Compound; Space group; Theory; Remark; Maximum zone-center phonon frequency (no LO-TO splitting) [cm^-1]
NiPtCu8 intermetallic; #83; DFT-PBEsol; without LO-TO splitting; 255